formula & space group & case & theory & remark & result \\
\hline
trigonal CuAs2Se & P3m1, #156 & Li-on-Cu substitution (LiCu), 1 out of 9 & rVV10 & - & lattice constant a 3.836 Å; c-axis lattice parameter 7.038 Å; mean distance between the dopant and its 4 nearest neighbours 2.468 Å; relative change in volume per atom 0.034 % \\
MgSc4PdCu2 & R-3m & (11-20) surface, 9.3 Å film & r²SCAN+D3(BJ) & - & electronic density of states near the Fermi level (within about 0.2 eV) 0.859 states/eV per atom \\
hexagonal SrLa2Cu6(10-10) & P6/mmm, #191 & 19.1 Å thick film & DFT (PBEsol) & - & vacuum work function 3.4 eV \\
GaVO4 & Cmcm & (110) surface, 9.2 Å film & HSE06 hybrid DFT & - & electron affinity (EA) 3.2 eV \\
tetragonal UOS(100) & P4/nmm, #129 & 5.6 Å thick film & DFT (PBEsol) & doubtful & electronic density of states near the Fermi level (within about 0.2 eV) 1.975 states/eV per atom; spin polarization near the Fermi level 94.56 % \\
ZrSnTe4 & Cmc21 & sheet, 2 layers & DFT-LDA & - & calculated lowest direct bandgap 0.418 eV \\
orthorhombic Y5Ge3 & Fmmm, #69 & In-on-Ge substitution (InGe) (9-fold site), 1 out of 12 & PET-OMat-S (machine-learned potential) & - & energy of substitution 1.3 eV \\
cubic Cu6ZnO8 & Fm-3m, #225 & Mn-on-Zn substitution (MnZn), 1 out of 4 & LDA+U & - & spin polarization near the Fermi level 2.17 %; maximum local spin moment 4.123 Bohr magnetons \\
tetragonal Pu2Pd2In & P4/mbm, #127 & - & DFT-LDA & not the ground state; doubtful: it includes the strain energy of another functional's geometry & formation enthalpy -0.5 eV/atom \\
tetragonal TiTaWAl(110) & P4mm, #99 & 4.6 Å thick film & DFT (PBEsol) & - & vacuum work function 4.9 eV \\
cubic Mn2AuS4 & Fd-3m, #227 & neutral Mn antisite on the Au site (MnAu), supercell of 28 atoms & PBEsol+DMFT & - & largest paramagnetic-state d-shell local moment at long times 3.992 Bohr magnetons; max. d-shell μ_inst 4.102 Bohr magnetons \\
SrLaAsS & R3m & (11-20) surface, 8.6 Å film & N12-SX & - & VBM depth below vacuum 3.9 eV \\